Task: estimate the r2SCAN+rVV10 result for a free-standing (001) film of 6 cation layers cut from α-PbO2-type (Pbcn) GeO2 (indexed on a 4.3 × 5.3 × 4.8 Å cell, 2×1 cell, with 2 H2O taken up on each face per 46 Å² cell) (remark: not checked against measurements).
Answer: cation interlayer distance d_1,2, counted from the surface and averaged over the two sides of the slab 2.390 Å, cation interlayer distance d_2,3, counted from the surface and averaged over the two sides of the slab 2.392 Å and cation interlayer distance d_3,4, counted from the surface and averaged over the two sides of the slab 2.385 Å

Task: estimate the r2SCAN+rVV10 result for a freestanding (0001)-oriented film of wurtzite ZnO (P63mc, 6 cation layers thick) (3 H⁺ on the negative surface balanced by as many OH⁻ on the positive surface, adsorbed in a 36 Å² (2×2) cell) (remark: not checked against measurements).
Answer: interlayer separation Δz between cation planes 1 and 2 (plane 1 at the positive polar surface) 2.724 Å, interlayer separation Δz between cation planes 2 and 3 (plane 1 at the positive polar surface) 2.643 Å, interlayer separation Δz between cation planes 3 and 4 (plane 1 at the positive polar surface) 2.642 Å, interlayer separation Δz between cation planes 4 and 5 (plane 1 at the positive polar surface) 2.642 Å and interlayer separation Δz between cation planes 5 and 6 (plane 1 at the positive polar surface) 2.646 Å